Calculated properties

At the HSEsol level, Au2GeO3 (space group P21/m) shows a calculated band gap of 0.00 eV.
According to GGA-PBEsol, Fe6InSi (space group R-3m) has a calculated band gap of 0.00 eV.
According to DD-PBE0, CuH2OCl (space group Pmma) has a calculated band gap of 3.34 eV.
At the HSE06 level, Mg2NiPdO6 (space group R3) shows a calculated band gap of 2.84 eV.
At the HSE03 level, Sc2W2BC2 (space group P1) (biaxial ε_∥ = -0.8%, (001) plane) shows a calculated band gap of 0.00 eV.
At the HSE06 level, Ag2CdSiSTe3 (space group Cm) (Cm site ordering, fraction of unlike pairs = 50%) shows a calculated band gap of 1.48 eV.
At the HSE06 level, Ti2Co3Al3 (space group P4mm) shows a calculated band gap of 0.00 eV.
According to mTASK, Cs2YbBrCl3 (space group Cmmm) (remark: 4f levels left out) has a calculated band gap of 8.18 eV.
At the optB86b-vdW level, Nb5WCo4 (space group P4/mmm) (-0.75% [001] uniaxial strain) shows a calculated band gap of 0.00 eV.
According to HSE06, Ge2Al2S5 (space group P-3m1) has a calculated band gap of 0.00 eV.
According to r2SCAN+rVV10, RuAl3 (space group P63/mmc) (biaxial ε_∥ = -1%, (11-20) plane) has a calculated band gap of 0.00 eV.
At the HSE06 level, Rb3CoH6 (space group Fm-3m) (at 3 GPa) shows a calculated band gap of 4.42 eV.
At the HSE06 level, BaLu2PdO5 (space group P4/mbm) (at the lattice parameters of BaLa2PdO5) shows a calculated band gap of 3.59 eV.
According to BLYP+D3(BJ), C2F4 (space group P21/c) (at a pressure of 4 GPa) has a calculated band gap of 4.79 eV.
According to HSE06, CrMnAs2 (space group Pmn21) ((100) plane strained biaxially by +1%, remaining dimensions unchanged) (remark: doubtful: it relaxed to a cell whose proportions differ from the given one's by over 8%) has a calculated band gap of 0.00 eV.
At the r2SCAN+D3(BJ) level, In3GaTe2Se2 (space group R3m) (biaxial ε_∥ = -1.2%, (0001) plane) shows a calculated band gap of 0.41 eV.